Computed values

Mn₂GeO₆ in P4₂/mnm | r2SCAN+U | largest site-resolved magnetic moment 2.54 Bohr magnetons | μ_0M 0.00 T | FM stabilisation energy against the most favourable competing order -18 meV per magnetic atom
CuAuGa₂Te₄ in Pc | HSE06 | net spin moment 0.00 Bohr magnetons per atom
Hf₄Zr₂Mo₂ON in I4/mmm, spin-orbit: if heavy | Eliashberg theory (on r2SCAN's linear response, with PBEsol's spin-orbit correction) | clean-limit coherence length (r2SCAN, with any SOC correction) 10 nm | r2SCAN Fermi-surface spread of the superconducting gap Δ_k, including any spin-orbit correction 66 % | λ_ep⟨(ħω)²⟩ in r²SCAN, including any correction for spin–orbit coupling 459 meV²
Cs₃NaMgSe₂I₂ in I4̄m2 | r2SCAN+rVV10 | net spin moment 0.00 Bohr magnetons per atom
Cd₅OS₄ in I4̄m2 | r2SCAN | lattice contribution to the thermal conductivity at 300 K, maximized over direction (Boltzmann equation, r2SCAN functional) 6.67 W/(m K) | mean κ_lat at 300 K with no phonon–isotope scattering (r2SCAN phonon BTE) 6.04 W/(m K) | four-phonon scattering fraction for heat-carrying modes at 300 K from the Boltzmann transport equation with r2SCAN 29.1 % | κ-weighted median phonon MFP (r2SCAN, BTE, 300 K) 63.4 nm | κ_lat along the a axis at 300 K from the phonon Boltzmann equation in r2SCAN 6.67 W/(m K) | κ_L along b at 300 K (r2SCAN, phonon BTE) 6.67 W/(m K)
Sr₅Ge₂N₆ in C2/c, gap: HSE06, wavelength: 193, period: 100, width: 30, height: 150 | Meep, on r2SCAN with the gap of HSE06 | wire-grid polarisation extinction ratio for 193 nm light 41.7 dB | WGP transmittance at 193 nm 27 %
CdGa₆As₄Se₄ in P4̄2m | r2SCAN, static, by perturbation theory | powder-averaged static SHG coefficient 42.34 pm/V | largest zero-frequency second-harmonic coefficient d for co-polarized fields 57.85 pm/V
Cd₃Sb₂O₈ in C2/m | HSE06 | calculated E_g^dir 2.56 eV
omeiite (OsAs₂) in Pnnm, carriers: electrons | full matrix elements in PBEsol, on HSE06's bands | full-matrix-element electron mobility 84 cm²/Vs
LiCaBr₃Cl₂ in Pnma | r2SCAN | E_form -1.62 eV atom⁻¹
HoScS₃ in Pnma | r2SCAN (remark: 4f moments left out) | net spin moment 0.00 Bohr magnetons per atom
MgGa2Te2Se2 in R-3m | r2SCAN+rVV10 | modulus of rigidity (G) 19 GPa | Young's modulus (Y) 47 GPa
CuHgZnAlS4 in I-4, carriers: electrons | full matrix elements in PBEsol, on HSE06's bands | full-matrix-element electron mobility 340 cm²/Vs
V₂MoSe in P4/nmm | r2SCAN (remark: the magnetic order is undecided) | net spin moment 0.11 Bohr magnetons per atom
Tb₂MgNi₆Al₇Si₂ in Cmmm | r2SCAN | 300 K resistivity of 8-nm-wide square nanowires calculated with the r²SCAN functional 13.8 micro-ohm cm
KIn₄(PF₆)₄Br in I4 | HSE06 | calculated bandgap 4.98 eV
Cs₃KPdPtC₄ in Cm | r2SCAN | density ρ 4.66 g/cm^3 | energy above the convex hull of competing phases 14 meV/atom | cohesive energy (E_coh) 4.42 eV atom⁻¹
CoRu3Ga4 in Im-3m | r2SCAN, with independent particles | extinction coefficient κ of the film at a wavelength of 365 nm 2.06 | optical constant n of the film at a wavelength of 365 nm 2.52
Li₂MgNb₄O₈(001) surface in P2/m | r2SCAN | surface energy γ 1.13 J/m^2
Li₂Ca₄SbAsO₂ in P4/mmm | G₀W₀@r2SCAN (with r2SCAN's spin-orbit coupling added) | calculated E_g^dir (G0W0+SOC) 1.73 eV | calculated E_g,dir − E_g (G0W0+SOC) 0.00 eV
ordered Cd₀.₅Zn₀.₅Sb in P2₁/c | r2SCAN+rVV10 | density ρ 6.62 g/cm^3 | energy above the convex hull of competing phases 10 meV/atom | cohesive energy (E_coh) 2.19 eV atom⁻¹
HfZr₂C₂ in P3̄m1 | r2SCAN | net spin moment 0.00 Bohr magnetons per atom
MgZrSb in P4/nmm, spin-orbit: if heavy | the Boltzmann equation for a metal (r2SCAN, scaled by Ziman's formula, with PBEsol's spin-orbit correction) | electrical resistivity due to phonon scattering at 77 K in the Ziman approximation, using r2SCAN with any correction for spin-orbit interaction 2.23 micro-ohm cm
sternbergite (AgFe₂S₃) | r2SCAN | modulus of rigidity (G) 13 GPa | Young's modulus (Y) 35 GPa